Simulation summary

Zr2Co2Cu [P4/mbm], (100) surface, 13.2 Å film; r2SCAN+rVV10; density of states within about 0.2 eV of the Fermi level 1.016 states/eV per atom